r²SCAN+rVV10 gives amorphous Si34N29C28H9 at 2.686 g/cm³ (remark: a learned potential made the glass) an elastic modulus of 235 GPa, a mean coordination number of 3.51, a mean bond length of 1.760 angstrom, a per-atom formation energy of -0.356 eV/atom and a hydrostatic pressure P of -2.5 GPa.
r²SCAN+rVV10 gives amorphous B59N33H8 at 2.444 g/cm³ (remark: a learned potential made the glass) an elastic modulus of 286 GPa, a mean coordination number of 3.85, a mean bond length of 1.590 angstrom, a per-atom formation energy of -0.529 eV/atom and a hydrostatic pressure P of 3.8 GPa.